First-principles data

DFT (r2SCAN) gives Sc3Se2S2 in #12 a minimum scandium–sulfur bond distance d_min of 2.61 Å and a minimum scandium–selenium bond distance d_min of 2.67 Å.
DFT (r2SCAN) gives SrZrO3 in #62 a minimum zirconium–oxygen bond distance d_min of 2.10 Å and a minimum strontium–oxygen bond distance d_min of 2.52 Å.
r2SCAN+rVV10 gives CuNb2S4 in P3m1 a minimum copper–sulfur bond distance d_min of 2.18 Å and a minimum niobium–sulfur bond distance d_min of 2.46 Å.
DFT (r2SCAN) predicts that EuCu in #62 has a closest Cu–Cu contact distance of 2.49 Å and a minimum europium–copper bond distance d_min of 3.04 Å.
r2SCAN+rVV10 gives KTl2PaBr8 in #10 a minimum protactinium–bromine bond distance d_min of 2.70 Å, a minimum thallium–bromine bond distance d_min of 3.02 Å and a minimum potassium–bromine bond distance d_min of 3.17 Å.
DFT (r2SCAN) gives rutile TaO2 a minimum tantalum–oxygen bond distance d_min of 2.00 Å.
r2SCAN+rVV10 predicts that MoNBr3 in #2 has a minimum molybdenum–nitrogen bond distance d_min of 1.67 Å and a minimum molybdenum–bromine bond distance d_min of 2.42 Å.
DFT (r2SCAN) gives Zr8N7 in #12 a minimum zirconium–nitrogen bond distance d_min of 2.23 Å.
DFT (r2SCAN) gives Ti4O5 in I4/m a minimum titanium–oxygen bond distance d_min of 2.00 Å.
DFT (r2SCAN) gives Ba2Mn3As2O2 in #139 a minimum manganese–oxygen bond distance d_min of 2.11 Å, a minimum manganese–arsenic bond distance d_min of 2.57 Å and a minimum barium–oxygen bond distance d_min of 2.76 Å.
r2SCAN+rVV10 predicts that BaTe3 in P-421m has a closest Te–Te contact distance of 2.81 Å and a minimum barium–tellurium bond distance d_min of 3.61 Å.
r2SCAN+rVV10 gives Ba2PtCu in R3m a minimum platinum–copper bond distance d_min of 2.58 Å, a minimum barium–copper bond distance d_min of 3.27 Å and a minimum barium–platinum bond distance d_min of 3.27 Å.